DFT results

1. Hf2Si (I4/mcm, no. 140): PBEsol formation energy -0.80 eV/atom; vs experiment: formation enthalpy -190 kJ/mol, or -0.65 eV/atom (298 K)
2. Mg4In4Ge (Cm): r²SCAN formation energy -0.05 eV/atom
3. Al3Fe2RhZr3 (P-62m, no. 189): optB86b-vdW (remark: doubtful: it includes the strain energy of another functional's geometry) formation energy -0.58 eV/atom
4. Cd6La2SiGe (Amm2, no. 38): PBEsol formation energy -0.38 eV/atom